gas-phase dissociative ionization e⁻ + Mo(iPr)F5 → MoF5 + iPr⁺ + 2 e⁻ by PBE0-D3(BJ)//ωB97X-D3(BJ) (remark: not checked against measurements) -> thermochemical threshold energy at 0 K 8.37 eV